With r2SCAN molecular dynamics, we obtain for the recoil ejection of SiCl(OH) from the surface of α-quartz SiO2(0001) with 9.7 geminal silanols per nm², then OH replaced by Cl at 0.7 per nm² (single trajectory, 21.83 eV kick to the whole SiCl(OH) group along the outward normal (2 Si-O surface bonds, Si 1.60 Å below the topmost atom), 1.44 nm² cell at 0 K, fragment taken as the kicked atoms with the ligands they carried, less any lost on the way) an upward displacement of the departing fragment at t = 91.42 fs of 3.51 Å.
With HSE06, we obtain for the Sn–Lu complex (Sn_Hf–Lu_Hf) in monoclinic HfO2 (P21/c) (charge +1, spin 1, about C1 symmetry, nucleus: Sn with 6 O at 2.00 to 2.14 Å, part of the defect, 4.49 Å from the atom with the most spin) a Voronoi atomic spin population ρ of -0.007 electrons, an integrated s spin density inside the atomic PAW sphere of -0.003 electrons, a site-projected net spin of p character (PAW sphere) of -0.006 electrons and an integrated d spin density inside the atomic PAW sphere of -0.002 electrons.
With optB86b-vdW on r2SCAN geometries, we obtain for a Sn interstitial defect in Mo3Si (Pm-3n) (remark: not checked against measurements; it pushes an atom of Si off its site) a heat of solution of Sn from bulk tin of 7.25 eV.
With HSE06 at r2SCAN's lattice, we obtain for the Li–Ag complex (Li_i–Ag_Zn) in zincite (ZnO) (Cs-symmetric defect, net charge 0) an average Li–O bond length over 2 bonds to the defect Li of 1.823 Å.
With HSE06 on r2SCAN geometries, we obtain for a Zn atom (bonded to 4 O at 1.92 to 2.08 Å) in amorphous indium gallium zinc oxide with an atomic ratio of In:Ga:Zn = 1:3:6 (melt-quench model no. 6, without defects) (remark: such values missed their lab check; a learned potential made the glass) a ⁶⁷Zn quadrupole coupling C_Q (eQV_zz/h) of -25.5 MHz.
Calculations on *Al(CH3)2Cl decomposition to *Al(CH3)Cl + *CH3 over the Al-terminated (110) facet of Al3Ta already covered by 7.2 Br adatoms per nm² (slab area 1.4 × 10⁻¹⁴ cm² per cell) with harmonic transition-state theory on r2SCAN+rVV10//rev-vdW-DF2 (remark: the same calculation in rev-vdW-DF2 missed its lab check on clean surfaces' barriers; the barrier may be far too high, as the path may not begin at the reactant's lowest pose; the surface itself rearranges; counts from the reactant's rearranged layer; the top may be too high, as its layer is in a higher form than the reactant's; may include a further rebuilding of the surface; may be too fast, as any rise to the separated fragments isn't counted) yield a log₁₀ of the reaction probability per gas-surface collision at 300 °C, without blocking by the layer of -12.1.
Calculations on the ligand transfer F* + NbCl5 → Cl* + NbFCl4, which hands Cl to a top Zn atom (originally bonded to 5 F) on ZnF2(110) (periodic surface cell, 1.65 nm² in area) with HSE06-D3(BJ)//r2SCAN+rVV10 (remark: not checked against measurements) yield a ΔE_min of the bound states found relative to the separated reactants of -1.85 eV.
Calculations on a Cl atom (bonded to Ga) of intact adsorbed GaCl3 on bare Rh(111) surface (surface coverage 1.01 nm⁻²) with r2SCAN on r2SCAN+rVV10 geometries (remark: at best metastable, as a reacted form is lower; a charge-transfer final state, so the main line may lie higher) yield a final-state partial charge on Cl from Bader analysis, including the charge of the core hole of 0.07 e and a number of electrons gained by the adsorbate on core-hole formation from Bader analysis, which overestimates the charge transfer of 0.68.
Calculations on the decomposition of SiH3Cl* to SiH2Cl* and H* on the Sc/Si-terminated (010) surface of ScSi indexed with c < a < b with optB88-vdW//rev-vdW-DF2 (remark: the same calculation in rev-vdW-DF2 missed its lab check; a lower path, on which other bonds change too, may exist; it probably has a faster way to split; only an estimate, as no saddle converged) yield a transition-state energy relative to the adsorbed reactant of 0.40 eV and a transition-state energy relative to the gas-phase reactant of -0.80 eV.
With LAK with a full core hole on r2SCAN geometries, we obtain for an O atom (neighbours Ga at 1.82 Å (which has 5 O), Ga at 1.89 Å (5 O), Ga at 2.04 Å (5 O)) in amorphous In-Ga oxide (In:Ga = 1:2) (defect-free, quenched sample 3, 1 eV broadening, energy scale calibrated to ZnO's measured peak) (remark: such values missed their lab check; a learned potential made the glass) an O K-edge onset energy (σ = 0.25 Mb) of 532.74 eV, an O K-edge absorption centroid position in the 528–548 eV window of 538.95 eV and an energy of the absorption maximum in the single-peaked O K-edge spectrum of 534.8 eV.
With r2SCAN on PBEsol geometries, we obtain for Mo on Ta's site at the 1/2⟨111⟩ 71° mixed dislocation in Ta (Im-3m) (Burgers vector 1/2⟨111⟩, line along ⟨111⟩, glide plane (110), one defect per 8.5 Å of line) (remark: this method missed its lab check) a defect–dislocation binding energy, positive for attraction of 0.13 eV.
With r2SCAN, we obtain for Si replacing Al at the coincidence interface between RuAl(110) and Ti(0001) (1 solute per 1.26 nm², 10:18 surface unit cell match, twist angle 5.3°, Ti strain -2.2% and -4.2%) (remark: not checked against measurements; an idealized interface, with no sites tried inside the Ti; a lower structure may exist; a lower, rearranged form isn't counted; the conductor would break within itself first) a free-surface segregation energy of a solute on the Ti fracture surface relative to substitution in bulk RuAl, negative if bound of 3.05 eV.
Calculations on an As vacancy near the interface of HfO2 on GaAs(110) (5.0 Å into the GaAs from interface 1, the upper (110) face of GaAs against HfO2, at a site bonded to 4 Ga) with HSE06 (remark: one site in one model; this method missed its lab check; includes rebonding) yield a total mass-weighted displacement, +1/-1 of 15.3 amu^½ Å.
Calculations on the N–Hf complex (N_O–Hf_In) in cubic In2O3 (charge 0, C1 symmetry, atom: the defect's N, with 1 Hf and 3 In as neighbours) with r2SCAN yield a largest principal self-force constant with all other atoms frozen of 23.0 eV/Å², an on-site force constant along the intermediate principal axis (all other atoms fixed) of 14.2 eV/Å² and a lowest eigenvalue of the single-atom Hessian (all other atoms frozen) of 11.5 eV/Å².
With LAK + Landauer transport, we obtain for W at the Σ3(112)[1-10] symmetric tilt GB in fcc Cu (substitutional at Cu site, 6.39 solute atoms/nm²) (remark: the same calculation in r2SCAN missed its lab check on pure metals' clean boundaries; may not be converged) a solute-induced increase in specific grain boundary resistance of 0.893 fΩ m², an area-normalized resistance of 1.00 fΩ m², a mean electron reflection probability of 53.0 % and a Landauer conductance per unit cross-sectional area of 0.5290 ×10¹⁵ S/m².
With r2SCAN+rVV10, we obtain for the removal of one surface atom as ZnCl2(g) on surface obtained by adsorbing 6.0 HCl per nm² on bare a-InGaZnO4 (periodic surface cell, 1.16 nm² in area) (remark: not checked against measurements; a rebuilt layer, which a real surface needn't reach; an upper bound; one patch of a glass that a learned potential made) a removal energy at the easiest site found, with any ligands taken from the surface of 2.63 eV.
Calculations on a free-standing 0.36 nm thick (110) film of Al2Sc (Fd-3m) (3 atomic layers, both faces Al-terminated, 300 K, current along [001]) with PBEsol on rescaled r2SCAN geometries (remark: not checked against measurements) yield a G_ball/W of 3.35 G₀/nm, a Sharvin conductance per unit cross section GSh/A of 0.732 ×10¹⁵ S/m², a bulk-normalized ballistic conductance per area of 1.37, a (σ/τ)/(σ/τ)_bulk at equal constant τ of 1.27 and a ratio of majority-spin to total ballistic conductance of 50 %.
Calculations on cleavage of bromine from surface-bound SiBr3N(CH3)2, with SiBr2N(CH3)2 and Br both staying adsorbed, on Mo5Si3(110) terminated by silicon with RPBE//rev-vdW-DF2 yield a transition-state energy relative to the gas-phase reactant of 0.98 eV.
With harmonic transition-state theory on rev-vdW-DF2, we obtain for the reaction AlH3(N(CH3)3)* → AlH2(N(CH3)3)* + H* on Al-terminated γ-TiAl(110) precovered with 8.8 Cl per nm² (slab area 1.37 × 10⁻¹⁴ cm² per cell) (remark: this method missed its lab check on clean surfaces' barriers; the surface itself rearranges; the layer rearranges into a lower form than its reference; an adsorbed state may be short-lived; it may split as it lands; the layer has a lower arrangement that the search missed; counts from the reactant's rearranged layer; the search may have missed a lower arrangement of the layer; may include a further rebuilding of the surface; the layer is metastable; no saddle, as the path falls straight to the products; may be too fast, as any rise to the separated fragments isn't counted) a base-10 logarithm of the forward reaction rate constant in s⁻¹ at 200 °C of 9.5, a base-10 logarithm of the forward reaction rate constant in s⁻¹ at 300 °C of 9.9 and a base-10 logarithm of the forward reaction rate constant in s⁻¹ at 400 °C of 10.2.
Calculations on Ag on the Si site in 4H-SiC (4H polytype, charge -1, spin 1, on the hexagonal site of Si, about C3v symmetry, nucleus: Ag with 4 C at 2.13 to 2.15 Å, part of the defect, 2.14 Å from the atom with the most spin) with PBEsol on HSE06 geometries (remark: transition-metal guests' couplings missed their lab check; the orbital term is left out, and may be large) yield a b(¹⁰⁷Ag) (A∥ = a + 2b) of 9.97 MHz.
With RPBE, we obtain for W migration along the Σ9 (221)[1-10] symmetrical tilt grain boundary in fcc Ir (remark: the same calculation in r2SCAN missed its lab check) a W_Ir–V_Ir pair migration barrier along [1-10] of 1.99 eV, a W_Ir–V_Ir pair migration barrier along [11-4] of 2.07 eV, a tungsten interstitial or interstitialcy migration barrier in the [1-10] direction of 1.54 eV and a tungsten interstitial or interstitialcy migration barrier in the [11-4] direction of 2.00 eV.
Calculations on orthorhombic antipolar Hf0.5Zr0.5O2 (space group No. 61, Pbca) containing lutetium on 6.25% of its cation sites and charge-balancing oxygen vacancies on 1.56% of its O sites (film constrained in plane to the (001) net of the polar phase, biaxially strained by 0%, own lowest-energy orientation, alloy modeled by one Hf15Zr15Lu2O63 SQS) with PBEsol (remark: not checked against measurements) yield a shortest lattice parameter of the pseudocubic cell of 5.045 Å, a pseudocubic lattice parameter bpc, with apc ≤ bpc ≤ cpc of 5.070 Å and a max(apc, bpc, cpc) of 5.248 Å.
With HSE06, we obtain for an O atom (bonded to 3 Zr at 2.00 to 2.24 Å; 3.5 Å from the defect's centre; 4.4 Å into the amorphous ZrO2 from the interface) at interstitial H (charge -1; 3.1 Å into the amorphous ZrO2 from the interface) in a stack of amorphous ZrO2 on amorphous SiO2 (remark: one small model of the interface) an O IAO charge (ground state) of -0.74 e.
With HISS, we obtain for amorphous indium tantalum oxide (In:Ta = 5:1 in atomic ratio) with interstitial hydrogen (mean across sites) (remark: a learned potential made the glass; not checked against measurements; in r2SCAN it would probably ionise first at most sites) an easiest single-hop barrier for hydrogen migration among the metal cations, charge state -1 of 1.11 eV.